First-principles data

| compound | case | theory | remark | Bader charge per area on the N (positive = electron loss) [e/nm²] |
|---|---|---|---|---|
| CsCl-type RuAl(110) / N (12.7 atoms/nm²) / CsCl-type RuAl(110) stack | sequence from the lowest layer up, close-packed atomic rows parallel to each other | r²SCAN | an idealized interface; a lower structure may exist | -22.4 |